We ran PW6B95-D3(BJ)//ωB97X-D3(BJ) on the reactant complex of the gas-phase reaction MoH2Cp2 + HOSiH2OSiH2OH → MoH(OSiH2OSiH2OH)Cp2 + H2 (singlet; second reactant: a molecular model of a pair of neighbouring silanols; surface modeled: silica) (remark: not checked against measurements) and found that its ΔH(298 K) relative to separated reactants is -59.1 kJ/mol.
We ran r2SCAN+rVV10//rev-vdW-DF2 on NH2 on Ir(111) with 7.8 preadsorbed NH per nm² (1.03 nm² cell) (remark: the same calculation in rev-vdW-DF2 missed its lab check on clean surfaces) and found that its E_f (vs. NH3(g), H2(g)) is 0.10 eV and its E_ads − E_ads(clean surface), positive if weaker is 0.71 eV.
We ran HSE06 on the V_{Ge} defect in diamond-cubic germanium (Fd-3m) (at the measured lattice, charge -3, spin 1/2, about C1 symmetry, nucleus: Ge with 4 Ge at 2.46 to 2.54 Å, 5.57 Å from the atom with the most spin) (remark: probably depends on the cell's size; sensitive to the k-mesh) and found that its atomic spin population (Voronoi partitioning) is 0.065 electrons, its l = 0 projected spin population in the atom's PAW sphere is 0.007 electrons, its net p-electron spin within the atom's projector augmented-wave sphere is 0.031 electrons and its d-projected spin magnetization within the atom's PAW sphere is 0.001 electrons.
When the reaction O-H* + AlMe3 → O-AlMe2* + CH4 (AlMe3 = trimethylaluminium) at a full inhibitor layer of (dimethylamino)trimethylsilane (bound by SiMe3(NMe2) + H* → SiC3H9* + C2H7N; 2.8 per nm²), less one molecule per cell, on a-SiO2 (4.1 OH/nm²) (1.45 nm² cell, gas at 10 Pa) is calculated with transition-state theory on HSE06-D3(BJ)//r2SCAN+rVV10 (remark: not checked against measurements; one patch of a glass that a learned potential made; the slab has a lower form; with estimated vibrations), the log10 of the site-normalised net rate (s⁻¹) at 150 °C, parallel reactions not considered is 0.6, the log10 of the site-normalised net rate (s⁻¹) at 250 °C, parallel reactions not considered is 0.1 and the log10 of the site-normalised net rate (s⁻¹) at 350 °C, parallel reactions not considered is -0.2.
We ran optB88-vdW on rev-vdW-DF2 geometries on an ordered monolayer of the phosphonic acid C4H11O3P (R-PO(OH)2 → RPO3* + H2, R = butyl) on adsorbate-free Ru(0001) surface (4.54 molecules per nm², 2 per cell) (remark: not checked against measurements) and found that its SAM formation energy per molecule vs the unfunctionalized surface and gas-phase precursor (negative if exothermic) is -2.40 eV.
We ran ωB97M-V//ωB97X-D3(BJ) on the reaction RuO2H2(g) → RuO2H(g) + H(g) (remark: not checked against measurements) and found that its D_0 is 2.95 eV.
We ran r2SCAN+rVV10 on polar orthorhombic (Pca21) ZrO2 with Cr on 12.5% of the cation sites and compensating vacancies on 3.12% of the O sites (stress-free, one quasi-random Zr28Cr4O62 cell, uniform polarization reversal through the tetragonal structure) (remark: the tetragonal structure is distorted) and found that its transition-state cell volume normalized per cation site is 33.54 Å^3 and its computed bandgap energy (at the transition state) is 2.18 eV.
We ran rev-vdW-DF2 on the band of the antisymmetric N-H stretch of hydrogen-bonded NH2 bonded to Si (one mode per cell) at the reacting site before the step N-MoCl4* + NH3 → N-MoCl3(NH2)* + HCl (earlier: MoCl5 binds at N-H and loses Cl as HCl; one surface proton had also moved) on NH2/NH-terminated β-Si3N4(0001) (6.0 NH2 nm⁻², 6.0 NH nm⁻²) (1.5 nm² cell) and found that its d_avg of the bonds involved in the stretching mode is 1.023 Å.
When the reaction HBr(g) → Br(surface) + 1/2 H2(g) on bare Mo(110) following bromine adsorption, 7.2 × 10¹⁴ cm⁻² Br added (0.84 nm² cell) is calculated with rev-vdW-DF2//r2SCAN+rVV10 (remark: r2SCAN+rVV10 missed its lab check), the mean energy change of the reaction on going from zero to this coverage is -2.19 eV.
When InF⁺ formation from gas-phase InFI (e⁻ + InFI → InF⁺ + I + 2e⁻) is calculated with ωB97M-V//ωB97X-D3(BJ) (remark: not checked against measurements), the 0 K thermochemical threshold energy is 10.66 eV.
When tetragonal (P42/nmc) HfO2 with Al on 6.25% of the cation sites and compensating vacancies on 1.56% of the O sites (clamped to the polar phase's (111) plane at 0% biaxial strain, in its own lowest orientation, one quasi-random Hf30Al2O63 cell) is calculated with LDA (remark: not checked against measurements; the tetragonal cell is distorted, and is tetragonal only on average), the shortest cell edge in the pseudocubic setting is 5.002 Å, the pseudocubic lattice parameter bpc, with apc ≤ bpc ≤ cpc is 5.006 Å and the largest of the three pseudocubic cell lengths is 5.136 Å.
When a C atom (in C3H7Cl2Si; bonded to 3 H and C) of the adsorbed product of the step O-H* + Si(nPr)Cl3 → O-Si(nPr)Cl2* + HCl on hydroxylated α-Al2O3 (0001) facet with bridge-bonded OH at a surface concentration of 15.3/nm² (coverage 0.73 per nm²) is calculated with HSE06 ΔSCF on r2SCAN+rVV10 geometries (remark: not checked against measurements; the product may have lower forms), the core-level C 1s binding-energy shift (relative to C bonded to 3 H and C in gaseous Si(nPr)Cl3) is -1.74 eV.